First-principles data

six-coordinate site of α-AlF₃(011̄2), reaction Al* + F* + SiCl4(g) → AlCl* + SiFCl3(g) at a top Al atom (originally bonded to 6 F), periodic surface cell, 1.92 nm² in area / rev-vdW-DF2//r²SCAN+rVV10 (remark: not checked against measurements) / reaction energy of the ligand's uptake: -0.13 eV
fluorinated (1̄11) facet of m-ZrO₂ carrying 18.0 F per square nanometre, reaction Zr* + F* + iPrOH(g) → Zr(OiPr)* + HF(g) at a top Zr atom (originally bonded to 6 F; already out on the surface, 6.4 Å from its lattice site), surface: rebuilt, cell area: 1.33 nm² / HSE06-D3(BJ)//r²SCAN+rVV10 (remark: not checked against measurements; includes a rearrangement of the surface; the surface has many rebuilt forms, and lower ones may exist; the surface is metastable, as it has a lower form) / reaction energy of the ligand's uptake: 0.20 eV
YF₃(010), reaction YBr* + F* + SiBr4(g) → YBr2* + SiFBr3(g) at a top Y atom (originally bonded to 8 F), periodic surface cell, 1.66 nm² in area / RPBE//r²SCAN+rVV10 (remark: not checked against measurements) / reaction energy of the ligand's uptake: -0.10 eV
GaF3(01-12) with one added GaF3 unit, reaction Ga(NMe2)2* + F* + HNMe2(g) → Ga(NMe2)3* + HF(g) at the added Ga atom (originally bonded to 6 F), 2.01 nm² cell / rev-vdW-DF2//r²SCAN+rVV10 (remark: not checked against measurements; a state may be metastable) / reaction energy of the ligand's uptake: 0.84 eV
ScF₃(100) (5-fold-coordinated site), reaction Sc(OH)* + F* + H2O(g) → Sc(OH)2* + HF(g) at a top Sc atom (originally bonded to 5 F), periodic surface cell, 1.62 nm² in area / r²SCAN+rVV10 (remark: not checked against measurements; includes a rearrangement of the surface) / reaction energy of the ligand's uptake: 0.50 eV
HfF4(-111), reaction HfCl* + F* + SiCl4(g) → HfCl2* + SiFCl3(g) at a top Hf atom (originally bonded to 6 F), 1.78 nm² cell / ωB97M-V//r²SCAN+rVV10 (remark: not checked against measurements) / reaction energy of the ligand's uptake: -0.32 eV
InF3(01-12), reaction In(PEt3)* + PEt3(g) → In(PEt3)2* at a top In atom (originally bonded to 6 F), 1.17 nm² cell / RPBE//r²SCAN+rVV10 (remark: not checked against measurements; a state may be metastable; crowded by its periodic images) / reaction energy of the ligand's uptake: 0.21 eV